compound & space group & system & functional & result \\
\hline
TiNb4C4 & I4/m & (001) surface, 4.4 Å film & PBEsol & density of states within about 0.2 eV of the Fermi energy 0.508 states/eV per atom \\
AgBaZn$_{2}$ (11$\bar{2}$0) surface & R$\bar{3}$m, rhombohedral & 4.5 Å thick & PBEsol & density of states within about 0.2 eV of the Fermi energy 0.762 states/eV per atom \\
C$_{4}$Si$_{2}$TiW & P3m1, trigonal & - & HSE06 & calculated band gap 0.00 eV \\
ordered Si$_{0.5}$Ge$_{0.25}$Sn$_{0.25}$ & P$\bar{3}$m1, trigonal & substitutional P impurity at the Ge site, substituted fraction x = 1/8 & BLYP & calculated HOMO-LUMO energy gap ΔE$_{HL}$ 0.000 eV \\